First-principles data

Al1 As1 Ga1 N1 in P3m1, trigonal by PBEsol => DOS near EF (about ±0.4 eV) 0.118 states/eV per atom
Ge1 Si1 Ta1(0001) surface in P3212, trigonal, t_film = 8.9 Å by r2SCAN (remark: doubtful: it includes the strain energy of another functional's geometry) => specific surface energy 2.2 J m⁻²
Ge4 Si3 Sn3 in Cm, monoclinic by PBE => mean bond length at the Si site for 4-fold coordination 2.552 angstrom
trigonal LiNbO3 by PBE => elastic stiffness c44 45.73 GPa, Hill-averaged Poisson ratio 0.273, longitudinal sound velocity vl (polycrystalline) 6.261 km s⁻¹, transverse acoustic velocity vT in polycrystalline form 3.500 km s⁻¹, Debye temperature ΘD from the average sound velocity 523.2 K [experiment: C44 60 GPa (trigonal, 298 K), Poisson's ratio 0.25, longitudinal speed of sound 6.6 km/s (single crystal), transverse speed of sound 3.57 km/s, Debye temperature 503 K]